PtCoO2 (space group R-3m), neutral point defect Va_Pt, 28-atom cell
functional: PBE
mean outward NN displacement Δr around the defect: 0.075 Å
maximum host-atom displacement Δr_max: 0.075 Å

Nb3Ag (space group P2/m), neutral point defect Va_Ag, 32-atom cell
functional: r²SCAN
mean outward NN displacement Δr around the defect: -0.038 Å
maximum host-atom displacement Δr_max: 0.191 Å

NbWS2Se2 (space group P-6m2), neutral point defect Va_Se, 24-atom cell
functional: PBE+D3(BJ)
mean outward NN displacement Δr around the defect: 0.036 Å
maximum host-atom displacement Δr_max: 0.039 Å

Cu2InGaO4 (space group P-3m1), neutral point defect Va_Cu, 32-atom cell
functional: PBE
mean outward NN displacement Δr around the defect: 0.066 Å
maximum host-atom displacement Δr_max: 0.087 Å

K3NbO8 (space group I-42m), neutral point defect Va_O (5-fold site), 24-atom cell
functional: r²SCAN
mean outward NN displacement Δr around the defect: -0.609 Å
maximum host-atom displacement Δr_max: 0.610 Å

TiSiO4 (space group Cmmm), neutral point defect Va_Si, 24-atom cell
functional: PBEsol
mean outward NN displacement Δr around the defect: 0.229 Å
maximum host-atom displacement Δr_max: 0.460 Å

CdSbS2Br (space group C2/m), neutral point defect Va_Br, 30-atom cell
functional: PBEsol
mean outward NN displacement Δr around the defect: 0.306 Å
maximum host-atom displacement Δr_max: 0.307 Å

InGa2Al3N6 (space group P3m1), neutral point defect In_Ga (site 2 of 2), 36-atom cell
functional: PBEsol
mean outward NN displacement Δr around the defect: 0.157 Å
maximum host-atom displacement Δr_max: 0.162 Å

B2NP (space group R3m), neutral point defect B_P, 52-atom cell
functional: r²SCAN
mean outward NN displacement Δr around the defect: -0.154 Å
maximum host-atom displacement Δr_max: 0.162 Å

Ru3CoAl6 (space group P3m1), neutral Al vacancy (site 2 of 6), 30-atom cell
functional: PBEsol
mean outward NN displacement Δr around the defect: -0.047 Å
maximum host-atom displacement Δr_max: 0.209 Å

ordered Hf0.75Ti0.25C (space group C2/m), neutral point defect Va_Hf (site 2 of 2), 32-atom cell
functional: PBEsol
mean outward NN displacement Δr around the defect: 0.090 Å
maximum host-atom displacement Δr_max: 0.123 Å

Pb3Ti2SnO9 (space group Cmm2), neutral point defect Va_O (next to 2 Ti), 30-atom cell
functional: PBE
mean outward NN displacement Δr around the defect: 0.158 Å
maximum host-atom displacement Δr_max: 0.293 Å

TaNbAl6 (space group Cmmm), neutral Al vacancy (site 1 of 3), 32-atom cell
functional: PBEsol
mean outward NN displacement Δr around the defect: -0.028 Å
maximum host-atom displacement Δr_max: 0.061 Å

Na3SbO3 (space group I-43m), neutral point defect Va_Na, 28-atom cell
functional: PBEsol
mean outward NN displacement Δr around the defect: 0.133 Å
maximum host-atom displacement Δr_max: 0.275 Å

ZrSiC2 (space group R3m), neutral point defect Va_Si, 28-atom cell
functional: PBE
mean outward NN displacement Δr around the defect: 0.468 Å
maximum host-atom displacement Δr_max: 0.558 Å

ordered Hf0.5Ti0.5Si (space group Pmc2_1), neutral point defect Va_Hf (site 1 of 2), 32-atom cell
functional: LDA
mean outward NN displacement Δr around the defect: -0.083 Å
maximum host-atom displacement Δr_max: 0.125 Å

Mg2GeSiN4 (space group P2_1), neutral point defect Va_Mg (site 2 of 2), 32-atom cell
functional: PBEsol
mean outward NN displacement Δr around the defect: 0.152 Å
maximum host-atom displacement Δr_max: 0.229 Å

KNbO3 (space group Amm2), neutral point defect Va_O (6-fold site), 30-atom cell
functional: PBE
remark: doubtful: the result may have an error that comes from the set-up or the analysis
mean outward NN displacement Δr around the defect: 0.339 Å

ZrTe (space group P-6m2), neutral point defect Te_Zr, 36-atom cell
functional: PBEsol
mean outward NN displacement Δr around the defect: 0.128 Å
maximum host-atom displacement Δr_max: 0.407 Å

wurtzite CdTe (space group P63mc), neutral Te vacancy, 36-atom cell
functional: r²SCAN
mean outward NN displacement Δr around the defect: -0.335 Å
maximum host-atom displacement Δr_max: 0.750 Å

Y2AlSi2 (space group C2/m), neutral Al-on-Y antisite, 35-atom cell
functional: r²SCAN
mean outward NN displacement Δr around the defect: -0.006 Å
maximum host-atom displacement Δr_max: 0.086 Å

AlBSb2 (space group R3m), neutral Al-on-B antisite, 28-atom cell
functional: r²SCAN
mean outward NN displacement Δr around the defect: 0.270 Å
maximum host-atom displacement Δr_max: 0.296 Å

TiMoN2 (space group Pmm2), neutral point defect Mo_Ti, 32-atom cell
functional: r²SCAN
mean outward NN displacement Δr around the defect: -0.001 Å
maximum host-atom displacement Δr_max: 0.019 Å

TaWSe4 (space group P-6m2), neutral Se vacancy (next to 3 Ta), 24-atom cell
functional: PBE+D3(BJ)
mean outward NN displacement Δr around the defect: -0.109 Å
maximum host-atom displacement Δr_max: 0.138 Å